At the LDA on r²SCAN geometries level, the intrinsic stacking fault on (111) in ZnSe (F-43m) (under 3% compressive strain along the plane's normal, counting the work against that constant stress) shows an electron potential-energy step across the fault, towards the cation face of 0.004 eV.
According to LDA on r²SCAN geometries, the I2 stacking fault on (0001) in CdS (P6_3mc, #186) (2% biaxial compressive strain in the plane) has an electron potential-energy step across the fault, towards the cation face of -0.037 eV.
According to LDA on r²SCAN geometries, the inclusion of four hexagonally stacked layers on (111) in BAs (F-43m, #216) (for the two interfaces together) has an electron potential-energy step across the fault, towards the cation face of -0.128 eV.
According to LDA on r²SCAN geometries, the inclusion of four cubically stacked layers on (0001) in GaP (P6_3mc, #186) (for the two interfaces together) has an electron potential-energy step across the fault, towards the cation face of 0.030 eV.
At the LDA on r²SCAN geometries level, the twin lamella three spacings thick on (111) in GaSb (F-43m, #216) (for the two interfaces together) shows an electron potential-energy step across the fault, towards the cation face of -0.019 eV.
At the PBEsol on r²SCAN geometries level, the coherent twin boundary on (111) in AlAs (F-43m, #216) (rotation-type twin, biaxially compressed by 2% in the fault plane) shows an electron potential-energy step across the fault, towards the cation face of 0.016 eV.
According to PBEsol on r²SCAN geometries, the intrinsic stacking fault on (111) in AlN (F-43m, #216) has an electron potential-energy step across the fault, towards the cation face of 0.476 eV.
At the LDA on r²SCAN geometries level, the single Shockley stacking fault (3,1) on (0001) in SiC (P6_3mc, #186) (4H polytype, Zhdanov symbol read in the direction of the Si-terminated face) shows an electron potential-energy step across the fault, towards the cation face of -0.001 eV.
At the HSE06 on r²SCAN geometries level, the coherent twin boundary on (111) in InP (F-43m, #216) (rotation-type twin, biaxially compressed by 2% in the fault plane) shows an electron potential-energy step across the fault, towards the cation face of 0.010 eV.
At the PBEsol on r²SCAN geometries level, the inclusion of four hexagonally stacked layers on (111) in GaAs (F-43m, #216) (for the two interfaces together) shows an electron potential-energy step across the fault, towards the cation face of -0.005 eV.